Simulation summary

r2SCAN50 gives SrAg2S2 (space group P-3m1) a calculated band gap E$_g$ of 4.4 eV. HLE17 predicts that BaIn$_2$SnO$_6$ (space group R-3) (lattice fixed to that of SrIn$_2$SnO$_6$) has a calculated band gap E$_g$ of 3.5 eV. DFT (PBEsol) predicts that MnFeRhGe (space group F-43m) (-2.4% biaxial strain parallel to (111), zero out-of-plane strain) has a calculated band gap E$_g$ of 0.0 eV. r2SCAN+rVV10 gives Pd3Ni3GeSi5 (space group P4mm) (-2.4% uniaxial strain along [110]) a calculated band gap E$_g$ of 0.0 eV. SOGGA11 predicts that Mo$_3$WO$_{12}$ (space group Cm) ((001)-plane biaxial strain: +2%) has a calculated band gap E$_g$ of 2.2 eV. HSE06 hybrid DFT gives face-centered cubic Rh (+2% biaxial strain parallel to (110), zero out-of-plane strain) a calculated band gap E$_g$ of 0.0 eV. In the lab, unstrained Rh (Fm-3m) shows a band gap of 0 eV (a metal, no gap). HSE06 hybrid DFT predicts that C$_2$H$_8$ZnN$_2$O$_4$Te$_2$ (space group P2$_1$/c) (at 8 GPa) has a calculated band gap E$_g$ of 2.9 eV. r2SCAN meta-GGA predicts that Zr$_4$N$_3$ (space group Cmmm) (lattice fixed to that of Ti$_4$N$_3$) has a calculated band gap E$_g$ of 0.0 eV. GW (G0W0@r2SCAN) predicts that HgMg$_4$Se$_2$Te$_3$ (space group R3m) (uniaxial [11-20] strain of +1.6%, laterally clamped) has a calculated band gap E$_g$ of 1.8 eV. DFT-LDA predicts that TaGe (space group F-43m) has a calculated band gap E$_g$ of 0.0 eV. SCAN+rVV10 gives K$_2$NaZrOF$_5$ (space group I4mm) a calculated band gap E$_g$ of 5.6 eV. HISS gives Ti$_9$Zn$_3$CN$_2$ (space group P-3m1) a calculated band gap E$_g$ of 0.0 eV.